Computed values

Q: What does HSE06 give for interstitial Zn in wurtzite GaN (P63mc) (neutral)?
A: The nearest-neighbor Zn–N distance is 1.99 Å, the spring constant for stretching between zinc and the closest nitrogen atom is 7.8 eV/Å², the interatomic distance r(Zn–N) to the 2nd through 3rd closest N atoms is 2.15 Å, the radial force constant kr between Zn and each of the 2nd to 3rd closest neighbouring N atoms is 2.9 eV/Å², the nearest-neighbor Zn–Ga distance is 2.20 Å and the spring constant for stretching between zinc and the closest gallium atom is 13.3 eV/Å².